Simulation summary

Compound & Space group & Case & Functional & Sn isomer shift δ (vs. CaSnO$_{3}$ or SnO$_{2}$) [mm/s] & Mössbauer quadrupole splitting of tin [mm/s] & V$_{zz}$ at the Sn nucleus [×10²¹ V/m²] & Asymmetry parameter of the electric field gradient at Sn \\
\hline
Li$_{3}$Sc$_{3}$SnGe$_{2}$ & No. 189 & 119Sn Mössbauer spectrum & r²SCAN & 1.80 & 0.92 & -11.1 & 0.00 \\
Ca$_{2}$InSn & No. 123 & 119Sn Mössbauer spectrum & r²SCAN & 2.24 & 0.11 & -1.39 & 0.00 \\
Pd3Ag2Sn & Cmmm & 119Sn Mössbauer spectrum & r²SCAN & 1.69 & -0.51 & 5.85 & 0.59 \\
Sc6CoSn2 & P-62m & 119Sn Mössbauer spectrum & r²SCAN & 1.82 & -1.41 & 17.0 & 0.00 \\
RbCdSnCl5 & C2/c & 119Sn Mössbauer spectrum & r2SCAN+rVV10 & 4.36 & 0.73 & -8.76 & 0.06 \\
Cs2BeSnSe4 & Fddd & 119Sn Mössbauer spectrum & r2SCAN+rVV10 & 1.43 & 0.17 & -2.09 & 0.13 \\
SnV4Se8 & C2/m & 119Sn Mössbauer spectrum & r²SCAN & 2.89 & 0.27 & -3.11 & 0.58 \\
NbV$_{2}$Sn & No. 123 & 119Sn Mössbauer spectrum & r²SCAN & 1.63 & 1.01 & -12.2 & 0.00 \\
Ag$_{2}$SnTe$_{3}$ & No. 43 & 119Sn Mössbauer spectrum & r2SCAN+rVV10 & 2.04 & 0.84 & -9.44 & 0.70 \\
MgNiSn & No. 129 & 119Sn Mössbauer spectrum & r²SCAN & 1.80 & 0.22 & -2.66 & 0.00 \\
Ca$_{2}$Au$_{6}$Sn & No. 164 & 119Sn Mössbauer spectrum & r²SCAN & 1.79 & -0.12 & 1.45 & 0.00 \\
MgAg6Sn2 & P42/mnm & 119Sn Mössbauer spectrum & r²SCAN & 2.05 & -0.30 & 3.66 & 0.02 \\